First-principles data

LiCaSb (001) (space group No. 62), 8.2 Å slab by hybrid DFT (HSE06) → theoretical bandgap energy 1.4 eV
Ag4Al7 (space group C2/m), (100) surface, 9.1 Å film by hybrid DFT (HSE06) → theoretical bandgap energy 0.0 eV
TaNiGe (space group Pnma), (010) surface, 5.6 Å film by SG4 → theoretical bandgap energy 0.0 eV
Pd$_{2}$Ag$_{7}$ (space group No. 162) by r²SCAN+SOC → theoretical bandgap energy 0.0 eV
BaGaAl (space group P4/nmm), (100) surface, 8.9 Å film by N12-SX → theoretical bandgap energy 0.0 eV
Zr$_{3}$As$_{2}$ (space group No. 62) by hybrid DFT (HSE06) → theoretical bandgap energy 0.0 eV
ordered Sc$_{0.5}$Ga$_{0.5}$N (10$\bar{1}$0) (space group No. 166), 4.5 Å slab by DFT (PBEsol) (remark: doubtful: the gap is so narrow that the bands may be crossed or inverted) → theoretical bandgap energy 0.0 eV
TlMnAsI$_{6}$ (space group No. 149) by hybrid DFT (HSE06) → theoretical bandgap energy 2.2 eV